HSE06 gives rhombohedral LaAlH6 [No. 166] a calculated energy band gap of 3.4 eV. r2SCAN+rVV10 predicts that tetragonal Ca2Sn2O5Cl2 [No. 139] has a ρ of 4.28 g/cm^3, an energy relative to the most stable decomposition products of 80 meV atom⁻¹ and an E_coh per atom of 4.93 eV/atom. r2SCAN+rVV10 predicts that monoclinic AgZnGaTe3 [No. 9] has a shear modulus of 19 GPa and a modulus of elasticity in tension of 51 GPa. r2SCAN gives Ti4V3Mn5 [Amm2] a total magnetic moment per atom of 0.3 μB/atom. r2SCAN, against HSE06's band edges gives a Cs_{Sr} center in tetragonal perovskite strontium hafnate an acceptor level above the VBM of 0.81 eV and a depth of the defect's deepest level from the nearer band edge of 0.81 eV. r2SCAN+rVV10 predicts that orthorhombic silver thioarsenate [No. 31] has an area-weighted mean surface energy from the Wulff construction of 0.346 J/m2 and an energy of formation of a 5 nm nanocrystal of -0.069 eV/atom. the study of doping limits (r2SCAN, against HSE06's band edges) gives tetragonal Tl2HgSnSe4 [No. 121] an n-type doping limit (E_CBM − E_F) of 0.40 eV. r2SCAN gives orthorhombic Ru3Al2B2 [No. 65] an E_f of -0.5 eV/atom. rev-vdW-DF2 gives half-Heusler lanthanum platinum bismuthide a ρ of 10.85 g/cm^3, an energy relative to the most stable decomposition products of -41 meV atom⁻¹ and a total DOS at the Fermi energy of 0.01 per eV per atom. r2SCAN gives orthorhombic Ga2AlN3 [No. 44] a ρ of 5.22 g/cm^3, an energy relative to the most stable decomposition products of 13 meV atom⁻¹ and an E_coh per atom of 4.91 eV/atom. r2SCANh gives triclinic Mg15CdTa8N24 [No. 1] a calculated band gap with SOC of 4.00 eV, a ρ of 5.90 g/cm^3 and an energy relative to the most stable decomposition products of 65 meV atom⁻¹. HSEsol predicts that tetragonal Ag8Cd15Al8SnS32 [No. 82] has a calculated energy band gap of 1.5 eV. r2SCAN+rVV10 predicts that rhombohedral Tl2BaO2 [No. 166] has a calculated E_g (direct) of 2.06 eV. r2SCAN gives triclinic Rb2Sn3O7 [No. 2] a mean atomic volume of 17 Å3/atom. r2SCAN predicts that tetragonal Zr2BN [No. 123] has a total magnetic moment per atom of 0.0 μB/atom. r2SCAN predicts that Cd2TiO4 [Pbam] has an electronic dielectric permittivity ε_el (r2SCAN meta-GGA) of 5.60.